Simulation summary

## low-density amorphous InGaZnO4 (5.24 g/cm³), O atom (bonded to 2 In, 1 Ga and 1 Zn; 3.39 Å from the defect) at interstitial H (charge +1; as a hydroxyl; nearest metals Zn at 2.4 Å, In at 2.6 Å, In at 2.9 Å, In at 3.1 Å and Ga at 3.2 Å)
DFT-r2SCAN results
remark: such values missed their lab check; a learned potential made the glass
C_Q(¹⁷O): -3.48 MHz
quadrupole asymmetry parameter η: 0.34